1. OH-terminated α-cristobalite SiO2(101) with 4.9 OH nm⁻² as single silanols, reaction O-Si(OH)(OEt)2* + H2O → O-Si(OH)2(OEt)* + EtOH (co-reactant's ligand exchange; following O-H* + Si(OEt)4 → O-Si(OEt)3* + EtOH and then O-Si(OEt)3* + H2O → O-Si(OH)(OEt)2* + EtOH; the grafted Si is bonded to one O of the surface), 1.63 nm² surface cell: RPBE//r2SCAN+rVV10 (remark: r2SCAN+rVV10 missed its lab check on barriers; a higher saddle may lie on the way) activation energy from the adsorbed state 1.36 eV, TS energy relative to isolated reactants 1.07 eV, reverse barrier from the adsorbed products 1.43 eV
2. zinc-blende InP (space group F-43m), Be on In's site next to N on P's site, charge +2, Cs symmetry, local vibrational mode: the 2nd highest of 9 found about its light atoms: RPBE at r2SCAN's lattice harmonic mode frequency ω (64-site supercell, Brillouin zone sampled at one point) 768 cm-1
3. amorphous In-Ga-Zn oxide (In:Ga:Zn = 1:1:2), O atom (neighbours Ga at 1.85 Å (which has 4 O), Zn at 1.92 Å (5 O), In at 2.04 Å (5 O); 3.28 Å from the defect) at an O vacancy (charge 0; the missing O was bonded to 1 In, 1 Ga and 2 Zn; nearest metals Ga at 1.6 Å, In at 1.6 Å, Zn at 2.7 Å, Zn at 2.9 Å and Ga at 3.1 Å): r2SCAN ΔSCF (remark: not checked against measurements; a learned potential made the glass) core-electron binding energy shift ΔCEBE of O 1s from the O mean in the defect-free film -0.11 eV
4. substitutional Zn on the Ru site in amorphous Ru37Ta37N26, site-averaged: PBEsol on r2SCAN geometries (remark: not checked against measurements; a learned potential made the glass; only 1 site gave a value; sites were chosen for an easy hop of the host's atom) defect-pair binding energy with a neighbouring V_Ru (positive: attractive, negative: repulsive) -0.24 eV